{"compound": "Al3Co2Fe7", "space_group": "No. 71", "system": "Immm ordered phase, 67% dissimilar pairs", "method": "DFT (LDA)", "total magnetic moment per atom [Bohr magnetons per atom]": 1.33}
{"compound": "HfZr4Se5Te5", "space_group": "P3m1", "method": "DFT (LDA)", "D(E) averaged from about 0.4 eV below to about 0.4 eV above EF [states/eV per atom]": 0.293}
{"compound": "MnNbSb", "space_group": "No. 129", "method": "DFT-r2SCAN", "atomic volume [Å^3/atom]": 17.4}
{"compound": "ScTaO4", "space_group": "P1", "method": "MACE-MPA-0+D3(BJ) (machine-learned potential)", "enthalpy of formation [eV atom⁻¹]": -3.37}
{"compound": "NbLi7O6", "space_group": "No. 146", "system": "+1% equibiaxial strain in (11-20)", "method": "DFT-r2SCAN", "calculated band gap Eg [eV]": 4.24}
{"compound": "Au3Co3Mn2", "space_group": "No. 47", "method": "DFT-r2SCAN", "atomic volume [Å^3/atom]": 14.4}
{"compound": "AlGaInTe4", "space_group": "No. 82", "method": "DFT-r2SCAN", "D(E) averaged from about 0.4 eV below to about 0.4 eV above EF [states/eV per atom]": 0.250}
{"compound": "PbSiGe2", "space_group": "No. 25", "system": "+1.5% equibiaxial strain in (001)", "method": "DFT (LDA)", "D(E) averaged from about 0.2 eV below to about 0.2 eV above EF [states/eV per atom]": 0.135}